Compound; Space group; Case; Theory; Electron affinity (EA) [eV]
tetragonal AlGaSrSe₄; P4/nbm; (101) facet, d_slab = 12.0 Å; LDA; 4.16